Simulation summary

Crystal & Space group & Case & Functional & Remark & Result & measured \\
\hline
LaPdMnGe$_2$ & I$\bar{4}$m2, tetragonal & at 5 gigapascals & DFT-PBEsol & without LO-TO splitting & maximum zone-center phonon frequency (no LO-TO splitting) 249 1/cm & - \\
CuAu3Sn4Sb4 & P-43m & - & AM05 & - & enthalpy of formation -0.04 eV atom⁻¹ & - \\
Ba$_2$C$_3$ & Pnnm, orthorhombic & - & DFT-PBEsol & - & mean atomic volume 22.5 Å³ per atom & - \\
LuCoZn & Imma & on the lattice of ScCoZn & PBEsol+U & - & computed band-gap energy 0.00 eV & - \\
Y$_2$Ge & R$\bar{3}$m, rhombohedral & - & DFT-PBEsol & without LO-TO splitting & maximum zone-center phonon frequency (no LO-TO splitting) 180 1/cm & - \\
Y$_4$Ir$_3$Pd & P4/mmm, tetragonal & - & DFT (LDA) & - & mean atomic volume 19.2 Å³ per atom & - \\
YZn$_2$Ge & P4/mmm, tetragonal & +2.4% biaxial strain parallel to (001), zero out-of-plane strain & SCAN+rVV10 & - & mean density of states in a window of roughly ±0.2 eV centred on E$_F$ 0.278 states/eV per atom; avg. Fermi velocity v$_F$ 9.542 10⁵ m/s; energy relative to the unstrained structure 11.94 meV/atom; average in-plane stress (σ$_{xx}$ + σ$_{yy}$)/2 (tensile > 0) 4.808 GPa & - \\
Pd$_2$CuSn$_4$ & R$\bar{3}$m, rhombohedral & - & PET-OMAD-S (machine-learned potential) & - & mean atomic volume 20.4 Å³ per atom & - \\
La2TlTe & Cmcm & - & DFT (LDA) & - & computed band-gap energy 0.00 eV & - \\
Hf$_3$CO$_2$ & Immm, orthorhombic & under biaxial strain of +1% in the (001) plane & CHGNet 0.3.0 (machine-learned potential) & - & energy relative to the unstrained structure 1.857 meV/atom; average in-plane stress (σ$_{xx}$ + σ$_{yy}$)/2 (tensile > 0) 2.115 GPa & - \\
Pb$_2$MgSnTe$_4$ & R3m, rhombohedral & under biaxial strain of -2% in the (11$\bar{2}$0) plane & DFT (LDA) & - & mean atomic volume 29.5 Å³ per atom & - \\
Sr$_2$N$_2$F & C2/c, monoclinic & - & DFT-PBEsol & - & mean density of states in a window of roughly ±0.2 eV centred on E$_F$ 0.323 states/eV per atom; Hill shear modulus 27.78 GPa; Young's modulus (Voigt–Reuss–Hill average) 71.56 GPa; ν$_H$ 0.288; longitudinal acoustic velocity (polycrystalline average) 4.692 km s⁻¹; transverse wave speed c$_T$ in a polycrystalline solid 2.561 km s⁻¹ & - \\
Sr$_4$SSe$_3$ & P4/mmm, tetragonal & - & DSH & - & computed smallest direct gap 3.918 eV & - \\
LiTiCu$_4$ & F$\bar{4}$3m, cubic & - & DFT-PBEsol & - & lowest ω$_{opt}$(Γ) (< 0 if imaginary) 88.77 1/cm & - \\
Mg3RhGa2 & Immm & - & MS-PBEl & - & mean atomic volume 18.2 Å³ per atom & - \\
Sc3GaN & Pm-3m & - & SevenNet-0 (machine-learned potential) & - & longitudinal acoustic velocity (polycrystalline average) 6.639 km s⁻¹; transverse wave speed c$_T$ in a polycrystalline solid 3.613 km s⁻¹; Θ$_D$ (elastic) 465.2 K & - \\
ZnBi$_2$Te & R3m, rhombohedral & - & r2SCAN+D3(BJ) & - & enthalpy of formation -0.16 eV atom⁻¹ & - \\
BeMg$_3$Se$_2$Te$_2$ & Pmm2, orthorhombic & - & HSE12s & without LO-TO splitting & maximum zone-center phonon frequency (no LO-TO splitting) 467 1/cm & - \\
Sc$_2$Co & I4/mcm, tetragonal & - & DFT-r2SCAN & - & ρ$_{calc}$ 4.463 g/cm³; average distance from each atom to its closest neighbor 2.701 Å; lattice parameter a 6.277 Å; c lattice constant 5.623 Å; ⟨d⟩ from the Sc site to its 15 NNs 3.173 Å & a = 6.375, c = 5.616 Å (CuAl2 type) \\
RuAl$_2$ & Fddd, orthorhombic & +1.5% strain applied along the [010] axis & DFT-HSE06 & - & mean atomic volume 13.8 Å³ per atom & - \\
rock-salt barium monotelluride & - & at 0.5 gigapascals & DFT-PBEsol & without LO-TO splitting & maximum zone-center phonon frequency (no LO-TO splitting) 99 1/cm & - \\
Cs3Rb2CuSb2 & R-3m & - & N12 & - & computed band-gap energy 0.69 eV & - \\
TaMo$_4$ & R$\bar{3}$m, rhombohedral & - & SCAN & - & mean density of states in a window of roughly ±0.2 eV centred on E$_F$ 0.451 states/eV per atom & - \\
PdB$_4$ & R$\bar{3}$m, rhombohedral & - & DFT-PBEsol & - & mean density of states in a window of roughly ±0.2 eV centred on E$_F$ 0.124 states/eV per atom; free-carrier plasma energy averaged over all directions 5.040 eV; free-carrier plasma energy in the ab plane 4.618 eV; unscreened plasma frequency along c 5.793 eV; directionally averaged resistivity–mean free path product 15.59 10⁻¹⁶ Ω m²; ab-plane ρ × λ 18.02 10⁻¹⁶ Ω m² & - \\
CaZnGe & P4/nmm, tetragonal & - & DFT-r2SCAN & - & mean density of states in a window of roughly ±0.2 eV centred on E$_F$ 0.143 states/eV per atom & - \\
CsAgTe & P$\bar{6}$m2, hexagonal & - & vdW-DF3-opt2 & - & elastic stiffness constant C$_{13}$ 10.63 GPa; elastic stiffness constant C$_{33}$ 31.69 GPa; elastic stiffness constant C$_{44}$ 11.89 GPa; ν$_H$ 0.265; longitudinal acoustic velocity (polycrystalline average) 2.860 km s⁻¹; transverse wave speed c$_T$ in a polycrystalline solid 1.616 km s⁻¹ & - \\
TaWMo2C4 & P3m1 & - & r2SCAN+SOC & - & mean atomic volume 10.6 Å³ per atom & - \\
RbPbIrH$_6$ & F$\bar{4}$3m, cubic & - & DFT-PBEsol & doubtful: the cell is unstable against strain in DFT & elastic stiffness constant C$_{11}$ 58.81 GPa; elastic stiffness constant C$_{12}$ 26.34 GPa; elastic stiffness constant C$_{44}$ -30.22 GPa & - \\
CoNi$_5$ & P$\bar{6}$m2, hexagonal & - & DFT-PBEsol & - & lowest ω$_{opt}$(Γ) (< 0 if imaginary) 72.61 1/cm & - \\
Y$_2$AgGa & P4/mmm, tetragonal & lattice parameters set to Y$_2$CuGa values & DFT-r2SCAN & - & average distance from each atom to its closest neighbor 3.043 Å; ⟨d⟩ from the Ag site to its 8 NNs 3.070 Å & - \\
MgTiGa2 & P4/mmm & - & DFT-HSE06 & - & mean density of states in a window of roughly ±0.2 eV centred on E$_F$ 0.277 states/eV per atom; avg. Fermi velocity v$_F$ 6.930 10⁵ m/s; Hill shear modulus 68.88 GPa; Young's modulus (Voigt–Reuss–Hill average) 165.9 GPa; elastic stiffness constant C$_{11}$ 185.4 GPa; elastic stiffness constant C$_{12}$ 32.76 GPa & - \\
Mg$_2$Zn$_3$O$_5$ & I$\bar{4}$m2, tetragonal & under biaxial strain of -3% in the (001) plane & DFT-r2SCAN & - & mean atomic volume 11.6 Å³ per atom & - \\